## indium zinc oxide (amorphous, 1 In per 3 Zn), O atom (bonded to 1 In and 3 Zn; 2.76 Å from the defect) at two interstitial H from a split H2 (charge 0; as one H on metal and a hydroxyl; the metals nearest to either H are Zn at 1.6 Å, Zn at 1.7 Å, Zn at 2.5 Å, Zn at 2.5 Å and In at 2.7 Å)
DFT-r2SCAN results
remark: not checked against measurements; a learned potential made the glass; includes a lasting rearrangement of the glass; with the core hole its sign may differ
initial-state chemical shift of the O 1s binding energy from its mean in the defect-free film: 0.13 eV
initial-state O 1s core-level binding energy shift relative to the same atom in the defect-free structure: 0.15 eV

## layered hexagonal phase of ZnS with a magnesium cation fraction of 33.3%, constrained to stay flat, stress-free, one quasi-random Zn32Mg16S48 cell
HSE06 on r2SCAN+rVV10 geometries results
remark: not checked against measurements
valence-band-edge shift from the wurtzite phase, referenced to the anions: 0.38 eV
CBM relative to wurtzite CBM (aligned at the anions): -0.66 eV

## ordered Hf0.5Zr0.5O2 (space group P-1), Si(O), an ordered alloy, on the 2i site with 1 Hf + 2 Zr + 1 O neighbours at a mean 2.20 Å
DFT-r2SCAN results
Si dopant offset from the lattice site at q = +6: 1.61 Å

## elementary step SiH2I2* → SiH2I* + I* on CoSi(100) (Co/Si termination, CH2CHCH2 precoverage 3.4 nm⁻²), 1.17 nm² cell
harmonic transition-state theory on optB88-vdW//rev-vdW-DF2 results
remark: the same calculation in rev-vdW-DF2 missed its lab check on clean surfaces' barriers; the layer rearranges into a higher form than its reference, and a lower one may exist; it may split as it lands; the barrier may be too high, as the path starts above the reactants' lowest state
base-10 logarithm of the forward reaction rate constant in s⁻¹ at 200 °C: 5.2
base-10 logarithm of the forward reaction rate constant in s⁻¹ at 300 °C: 6.5
base-10 logarithm of the forward reaction rate constant in s⁻¹ at 400 °C: 7.4

## amorphous In-Ga oxide (In:Ga = 1:2), Ga atom (bonded to 5 O at 1.86 to 2.07 Å), defect-free, quenched sample 4
HSE06 on r2SCAN geometries results
remark: such values missed their lab check; a learned potential made the glass; the sign means little, as η is near 1
⁷¹Ga quadrupole coupling C_Q (eQV_zz/h): -27.5 MHz

## SiO2 on a Si(001) substrate, Si dangling bond (backed by three Si, a centre of the Pb family) near the interface, 0.9 Å into the Si from interface 1, total charge 0, reaction: Si• + H2 → Si-H + H
LC-ωPBE + transition-state theory with a kT/h prefactor results
remark: one path at one site in one model; the released atom ends up bonded, not free; the same calculation in HSE06 missed its lab check
log10 k_f (k_f in s⁻¹, ZPE-corrected) at 125 °C: 3.9
log10 k_f (k_f in s⁻¹, ZPE-corrected) at 400 °C: 7.8

## diamond cubic Si (space group Fd-3m), Au on Si's site next to interstitial Mn, net spin 3 μB at charge +1 and 4 μB at charge 0
HISS results
remark: may be a broken-symmetry spin state; such barriers missed their lab check, and real ones can be far lower
Marcus electron-capture barrier, q = +1: 1.14 eV
activation barrier for capture of a hole at charge 0, Marcus model: 0.56 eV

## a shorted capacitor of polar (Pca21) Hf0.5Zr0.5O2 (001) between Ni(001) electrodes, 10 cation planes thick, ordered alloy, fcc Ni strained to fit the film, abrupt single-domain model, polarization counted from cubic fluorite, at the interface that the polarization points toward
r2SCAN+rVV10 results
remark: not checked against measurements
d_int (last cation plane of the film to first plane of the electrode): 2.29 Å
rumpling of the electrode's first atomic plane: 0.47 Å
QTAIM charge per unit area on the closer half of the electrode: -1.19 e/nm²
mean magnetic moment in the electrode's first plane: 0.64 μB
average net Bader charge of the outermost O in the film: -1.26 e
max. height of film O above the film's terminating cation layer: 0.57 Å

## HfO2 (space group Pca21), Ta on Hf's site next to Zr on Hf's site, charge -1, spin 1, about C1 symmetry, nucleus: O with 2 Hf at 2.08 to 2.09 Å and 1 Ta at 2.12 Å, 2.12 Å from the atom with the most spin
DFT-HSE06 results
remark: the electron may be partly the host's own
a_iso(¹⁷O): 3.77 MHz
axial component of the ¹⁷O hyperfine tensor, (A∥ − A_iso)/2: 1.23 MHz
¹⁷O quadrupole coupling constant: 2.09 MHz
asymmetry parameter η: 0.40
net spin within the atom's Voronoi cell: 0.067 electrons
PAW-sphere s spin population of the atom: -0.001 electrons

## aqueous-phase rupture of the Ta–N linkage in TaO(OH)2-NHTaO(OH)2, a molecular model of surface-oxidised tantalum nitride, by H2O2 whose O–O bond stays unbroken, 3 further explicit waters, etchant at 1 mol/L, a path on which the metal first binds the new group
r2SCAN-D4/SMD//B3LYP-D4 results
remark: this method missed its lab check; includes the metal's uptake of water; the metal may hold too few waters; forms with a further bridge, which can be much lower, were left out
G_rel of the product complex (25 °C, reference: infinitely separated reactants): -206.0 kJ/mol

## transition state of the gas-phase ligand exchange Sc(Me-amd)Cp2 + BH3 → ScHCp2 + BH2N(C(CH3)(NCH3))(CH3), singlet path, step 2 of 2; Me-amd: N,N'-dimethylacetamidinate
ωB97X-D3(BJ) results
absolute value of the imaginary frequency: 300 cm^-1
Σq_Hirshfeld (atoms of reactant 1): 0.21 e

## 4H-SiC, complex of P replacing C and vanadium replacing Si, 4H polytype, charge +1, spin 1/2, on the quasi-cubic site of C and the quasi-cubic site of Si, about Cs symmetry, nucleus: C with 3 Si at 1.87 to 1.91 Å and 1 V at 1.89 Å, 1.89 Å from the atom with the most spin
DFT-HSE06 results
A(¹³C) principal value (smallest in magnitude): -15.7 MHz
¹³C hyperfine tensor eigenvalue with the second-largest absolute value: -16.3 MHz
¹³C hyperfine tensor eigenvalue with the largest absolute value: -23.1 MHz
core spin-polarisation contribution to the ¹³C Fermi contact term: 6.85 MHz

## cubic Rh (space group Fm-3m), fluorine atoms randomly occupying rhodium lattice sites, 5.8 per 100 lattice sites
r2SCAN on PBEsol geometries results
remark: many defects may have changed form on relaxing
N(E_F): 1.2 states/(eV atom)

## indium zinc oxide (amorphous, 1 In per 2 Zn), O atom (bonded to 2 In and 2 Zn; 3.34 Å from the defect) at an O vacancy (charge +2; the missing O was bonded to 2 In and 2 Zn; nearest metals Zn at 1.7 Å, In at 2.2 Å, In at 2.3 Å, Zn at 2.9 Å and Zn at 3.2 Å)
DFT-r2SCAN results
remark: not checked against measurements; a learned potential made the glass; without the cell's charged background, about 0.2 eV higher per unit of positive charge; with the core hole its sign may differ
initial-state chemical shift of the O 1s binding energy from its mean in the defect-free film: 0.24 eV
initial-state O 1s core-level binding energy shift relative to the same atom in the defect-free structure: 0.15 eV

## dissociation of adsorbed HI into adsorbed H and I on Si-terminated NbSi2(10-12) precovered with 5.2 I per nm², 1.53 nm² cell
harmonic transition-state theory on RPBE//rev-vdW-DF2 results
remark: the surface itself rearranges; any barrier to entering the layer is left out; the saddle is mainly another motion than the bond's breaking
log10 of the reactive sticking coefficient at 300 °C, neglecting site blocking by the layer: -4.8

## initially bare monoclinic WO3(001), after replacing 3.7 O per nm² by 2 F each, 1.08 nm² cell
HSE06//r2SCAN+rVV10 results
remark: a rebuilt layer, which a real surface needn't reach
ΔE_vac vs. the unmodified surface (referenced to the potential deep in the slab): 1.23 eV